DFT results

compound & symmetry & functional & net magnetization [Bohr magnetons per atom] \\
\hline
LiVF$_3$ & R3c & r2SCAN meta-GGA & 0.60 \\